First-principles data

CH2NH* → CHNH* + H* on the Al-terminated Ni2Al3(10-11) surface
functional: rev-vdW-DF2
remark: this method missed its lab check
energy barrier for the surface reaction from the adsorbed initial state: 0.77 eV
TS energy vs. gas-phase reactant: -1.85 eV